Calculated properties

AlN(0001) with three OH and one H2O per four outermost Al atoms, one on each, surface O atom (bonded to 2 H and Al; donating an H bond to Cl, donating an H bond to O; level with the adsorbate-free surface's top heavy atom) beside reacted HCl (split into Cl (with no bond to the surface) and H (on O)), coverage 1.00 per nm²
functional: PBEsol ΔSCF on r2SCAN+rVV10 geometries
remark: its lab check passed, but had no case like this; the slab has an unscreened polarization field; the surface is metastable, as it has a lower form; the slab's own field lowers the top's lines by roughly 0.55 eV against the substrate's; other products may be lower
binding energy E_b of the oxygen 1s level with respect to the vacuum level of the surface without adsorbates (calibrated to one measured line): 537.67 eV

bare (0001) surface of α-Al2O3, surface O atom (bonded to 3 Al, and to Ti of the adsorbate; 0.1 Å below the adsorbate-free surface's top heavy atom; one of 3 alike) beside intact adsorbed Ti(OMe)4, coverage 0.73 per nm²
functional: HSE06 ΔSCF on r2SCAN+rVV10 geometries
remark: its lab check passed, but had no case like this
binding energy E_b of the oxygen 1s level with respect to the vacuum level of the surface without adsorbates (calibrated to one measured line): 535.81 eV
O 1s CLS relative to the substrate component: 0.58 eV

hydroxylated wurtzite ZnO(0001), with 5.6 bridging OH per nm², surface O atom (bonded to H and Zn; accepting an H bond from O; 0.7 Å above the adsorbate-free surface's top heavy atom) beside intact adsorbed H2S, coverage 0.92 per nm²
functional: HSE06 ΔSCF on r2SCAN+rVV10 geometries
remark: its lab check passed, but had no case like this; the slab has an unscreened polarization field; the slab's own field lowers the top's lines by roughly 0.2 eV against the substrate's; at best metastable, as a reacted form is lower; a bond of the surface opens
binding energy E_b of the oxygen 1s level with respect to the vacuum level of the surface without adsorbates (calibrated to one measured line): 533.73 eV
O 1s CLS relative to the substrate component: 0.62 eV

α-quartz SiO2(0001) with a geminal silanol density of 9.7 nm⁻², surface O atom (bonded to H and Si, and to S of the adsorbate; donating an H bond to O; 0.2 Å below the adsorbate-free surface's top heavy atom) beside adsorbed atomic S, coverage 0.70 per nm²
functional: r2SCAN ΔSCF on r2SCAN+rVV10 geometries
remark: its lab check passed, but had no case like this; at best metastable, as a reacted form is lower
binding energy E_b of the oxygen 1s level with respect to the vacuum level of the surface without adsorbates (calibrated to one measured line): 539.51 eV
O 1s CLS relative to the substrate component: 1.51 eV
O 1s XPS shift due to initial-state effects, measured from the substrate's own peak: 1.77 eV
final-state component of the O 1s CLS (referenced to the substrate line): -0.26 eV